Fe2CoNi (P4/mmm); DFT (LDA); elastic constant C12 31.93 GPa; elastic constant C13 182.6 GPa; elastic constant C33 377.5 GPa; elastic constant C44 168.2 GPa; largest spin moment on one atom 1.735 μB; Poisson's ratio (Hill average) 0.269